Simulation summary

At the G₀W₀@r²SCAN, with spin-orbit coupling where it matters, at 300 K level, Al1 Ca1 O5 Ta1 (C2/c, monoclinic) shows a DOS mass of holes m_dh from G0W0 quasiparticle bands of 5.70 m₀.
According to rev-vdW-DF2, Hg1 Se2 Tl2 (Pbam, orthorhombic) has a formation enthalpy of -0.26 eV/atom.
According to r²SCAN, GeSe2 (Pa-3) has a crystallographic density D_x of 5.87 g/cc, an energy above the convex hull of competing phases of 412 meV per atom, a cohesion energy of 2.88 eV/atom and a DOS at E_F of 0.63 per eV per atom. When GeSe2 (amorphous) is measured, the density is 4.16 g/cm³ (293 K). When GeSe2 (phase not stated) is measured, the cohesive energy is 3.14 eV per atom (heats of formation).
At the r²SCAN level, O1 Sc4 Zr1 (R-3m, rhombohedral) shows a formation enthalpy of -1.04 eV/atom.
At the r²SCAN level, Ba6 Pt2 Zn1 (P-31m, trigonal) shows a crystallographic density D_x of 5.04 g/cc, an energy above the convex hull of competing phases of 36 meV per atom, a cohesion energy of 3.29 eV/atom and a DOS at E_F of 0.47 per eV per atom.
According to r²SCAN+rVV10, Hg1 Re1 Ti2 (Fm-3m, cubic) has a crystallographic density D_x of 12.29 g/cc, an energy above the convex hull of competing phases of 175 meV per atom, a cohesion energy of 4.81 eV/atom and a DOS at E_F of 0.61 per eV per atom.
According to r²SCAN, MAX-phase V₂GaC has a G of 132 GPa and a Young's modulus of 321 GPa.
At the HSE06 level, BaCu2O2 (I41/amd) shows a largest eigenvalue of the HSE06 κ_l tensor at 300 K of 2.85 W/mK.
At the r²SCAN+rVV10 level, silver aluminium telluride (Ibam, orthorhombic) shows a magnetic moment of 0.00 μ_B/atom.
At the DD-RSH-CAM with spin-orbit coupling level, Li2 Se3 Sn1 (Cc, monoclinic) shows a theoretical band gap E_g of 2.96 eV.
According to PBEsol, for the best-conducting or the mean polarisation, Al2 In1 Pd5 (I4/mmm, tetragonal) (wavelength: 633, thickness: 10) (remark: above a zero of ε1 at 3.65 eV that is too damped to count) has a lowest plasmon excitation energy (polarization-averaged or polarized along the best-conducting direction) of 14.36 eV.
At the r²SCAN level, KAlF4 (P21/m) shows a crystallographic density D_x of 2.89 g/cc, an energy above the convex hull of competing phases of -9 meV per atom and a cohesion energy of 4.98 eV/atom.